Calculated properties

We ran r2SCAN+rVV10 on RbK3(SeO3)2 (P-3) and found that its separation between the STH level and the top of the valence band is 2.01 eV and its EST (hole) is 0.862 eV. When calcite CaCO3 (R-3c) is calculated with r2SCAN meta-GGA, the separation between the STH level and the top of the valence band is 2.10 eV, the EST (hole) is 0.92 eV and the energy level above the VBM of a hole self-trapped on O is 2.10 eV.